First-principles data

* amorphous Al2O3 on amorphous InGa3Zn2O8, O atom (bonded to 3 Al at 1.79 to 1.82 Å; 2.6 Å from the defect's centre; 5.3 Å into the amorphous Al2O3 from the other interface) at an O vacancy with added N (charge 0; spin moment 1 μB; 5.2 Å into the amorphous Al2O3 from the interface) in a stack: PBEsol ΔSCF on HSE06 geometries (remark: atoms' shifts narrowly missed their lab check; one small model of the interface; includes a wider rearrangement of the stack) oxygen 1s chemical shift excluding final-state screening, referred to the average photoemission line inside the amorphous Al₂O₃ film without the defect -0.08 eV, final-state contribution to the O 1s core-level shift relative to the mean line inside defect-free amorphous Al₂O₃ -0.11 eV